At the DFT-r2SCAN level, Ca3Al2Ge4 [C2/m] shows a density of electronic states at εF of 0.022 per eV per atom.